{"formula": "HfZrVN3", "sg": "I4mm", "xc": "PBEsol", "resistivity times mean free path, ρλ (in the basal plane) [10⁻¹⁶ Ω m²]": 6.213, "resistivity times mean free path, ρλ (along c) [10⁻¹⁶ Ω m²]": 34.43}
{"formula": "MoIr", "sg": "P-3m1", "xc": "PBEsol", "resistivity times mean free path, ρλ (in the basal plane) [10⁻¹⁶ Ω m²]": 5.958, "resistivity times mean free path, ρλ (along c) [10⁻¹⁶ Ω m²]": 10.96}
{"formula": "Nb2C", "sg": "P-3m1", "xc": "PBEsol", "resistivity times mean free path, ρλ (in the basal plane) [10⁻¹⁶ Ω m²]": 19.48, "resistivity times mean free path, ρλ (along c) [10⁻¹⁶ Ω m²]": 19.73}
{"formula": "hexagonal NiTe", "xc": "PBEsol", "resistivity times mean free path, ρλ (in the basal plane) [10⁻¹⁶ Ω m²]": 9.518, "resistivity times mean free path, ρλ (along c) [10⁻¹⁶ Ω m²]": 6.299}